Formula, System, Theory, Remark, Result
"hydroxylated α-cristobalite SiO2(101) (4.9 OH/nm², single silanols)", "etch step (*CH2)SiF(CH3)2 + HF(g) + H2O(g) → *CH3 + H2O(g) + SiF2(CH3)2(g) (HF breaking the last Si-C back bond, with H2O as the proton's relay), 1.63 nm² slab model", r²SCAN+rVV10, -, final-state length of the newly formed C–H bond 1.09 angstrom
initially bare amorphous HfO2 surface at an adsorbed HBr coverage of 5.0 nm⁻², A = 1.20 nm² per surface cell, r²SCAN+rVV10, "a rebuilt layer, which a real surface needn't reach; from a provisional projection; one patch of a glass that a learned potential made", "⟨ICOHP⟩ of intact Hf–O back bonds, before modification, surface Hf sites taking up 1 added Br -5.26 eV; ICOHP_avg,after of retained Hf–O back bonds for surface Hf coordinated by 1 added Br -4.63 eV"